Computed values

PBE+D3(BJ) gives the neutral Bi vacancy (V(Bi)) in a sheet of BiSbTe3 (20-atom cell) (remark: doubtful: the cell, or its vacuum, may be too small for this result) an electron work function of 4.63 eV.

PBE gives the neutral W vacancy (V(W)) (next to 6 S) in a sheet of W3S5Te (27-atom cell) (remark: doubtful) an electron work function of 4.64 eV.

r2SCAN gives I substituting for Se (6-fold site) in a sheet of Bi2Sb2As2Se2Te7 (1 in 4) an electron work function of 4.26 eV.

PBE predicts that a NiCo2Ti3Si3(110) slab [Amm2, No. 38] (5.2 Å film) has an electron work function of 4.14 eV.

PBEsol gives a (10-10)-oriented slab of BiMn (about 11 Å thick, with P for the outermost Bi) an electron work function of 4.65 eV.

PBEsol predicts that a ThS(110) slab [Fm-3m, No. 225] (8.0 Å film) has an electron work function of 3.08 eV. In the lab, ThS (Fm-3m) shows a work function of 3.4 eV (Richardson constant 100 A/cm2K2).

WC gives the (110) surface of MoGeSi [I4mm] (6.8 Å film) an electron work function of 4.27 eV.

PBE predicts that the (001) surface of RhCu2 [I4/mmm] (21.8 Å film) has an electron work function of 4.52 eV.

PBE predicts that a (0001) film of Fe3Ni2 (about 8 Å thick ({111} on the underlying cubic axes), with Mo for the outermost Fe) (remark: doubtful) has an electron work function of 3.53 eV.

PBEsol+D3(BJ) predicts that the (110) surface of Cu2InAl3 [Fmm2] (6.5 Å film) has an electron work function of 4.45 eV.

revPBE predicts that the (001) surface of Au [Im-3m] (5.0 Å film) has an electron work function of 4.77 eV. In the lab, Au (fcc, Fm-3m) shows a work function of 5.47 eV (single crystal, (001) face).

r2SCAN+rVV10 predicts that an epsilon-FeSi-type NiSi(001) slab (8.9 Å film) has an electron work function of 4.86 eV. Experiment gives NiSi (Pnma) a work function of 4.84 eV (approximate value).

PBEsol predicts that the (100) surface of Ag2CuAl [I-4m2] (5.7 Å film) has an electron work function of 4.36 eV.

PBEsol gives the (11-20) surface of Zr2CSe [R-3m] (6.9 Å film) an electron work function of 3.50 eV.

PBE gives an AgW3Ta(010) slab [Cm, No. 8] (9.1 Å film) an electron work function of 4.84 eV.

r2SCAN+rVV10 predicts that a two-dimensional crystal of TaHfTe4 [P2/m, No. 10] (2 layers) has an electron work function of 4.60 eV.